Computed values

α-Al2O3 (space group R-3c), F on O's site next to Hf on Al's site, charge +1, spin 1/2, about C1 symmetry, nucleus: Al with 6 O at 1.81 to 1.99 Å, 3.55 Å from the atom with the most spin by HSE06 (remark: the isotropic part lacks core polarization) → principal ²⁷Al hyperfine value (smallest in size) 20.2 MHz, principal ²⁷Al hyperfine value (middle in size) 20.3 MHz, principal ²⁷Al hyperfine value (largest in size) 24.2 MHz
Al1 N1, Si(Al)–Zn(Al) pair, charge +1, spin 1/2, about C1 symmetry, nucleus: Al with 4 N at 1.86 to 1.92 Å, 1.9 Å from the atom with the most spin by HSE06 (remark: the isotropic part lacks core polarization) → principal ²⁷Al hyperfine value (smallest in size) -23.3 MHz, principal ²⁷Al hyperfine value (middle in size) -26.6 MHz, principal ²⁷Al hyperfine value (largest in size) -27.3 MHz